Task: estimate the r²SCAN result for C2Ge2PbSi3 [Cmm2, orthorhombic] (-3% uniaxial strain along [001]).
Answer: volume per atom 16.6 Å^3/atom

Q: What does DFT-LDA give for Ag3BrI5Li3 [P3m1, trigonal]?
A: The electron effective mass is 0.40 m_0.

Q: What does GGA-PBE give for ordered Hf0.4Zr0.6C [R-3m, rhombohedral] (-1% biaxial strain in the (10-10) plane)?
A: The volume per atom is 12.7 Å^3/atom.

Task: estimate the SevenNet-0 (machine-learned potential) result for Sr2TiBiO6 [P4/mmm] (remark: without LO-TO splitting).
Answer: ω_max(Γ) 719 cm-1

Q: What does GGA-PBEsol give for NbTi [R-3m, rhombohedral]?
A: The mass per unit volume is 6.743 g/cm^3, the mean nearest-neighbor separation is 2.900 Å, the a is 2.910 Å, the c lattice constant is 14.18 Å and the shortest interatomic distance involving Nb is 2.900 Å.

Q: What does GGA-PBE give for a nanosheet of ordered In0.5Ga0.5S (-2% biaxial strain in its plane) (remark: doubtful)?
A: The ionization potential is 6.31 eV.

Q: What does r²SCAN give for AlLuO3 [R32, rhombohedral]?
A: The volume per atom is 11.0 Å^3/atom.

Task: estimate the GGA-PBE result for EuTe [Fm-3m, cubic] (+2% uniaxial strain along [111]).
Answer: net spin moment 3.49 μ_B/atom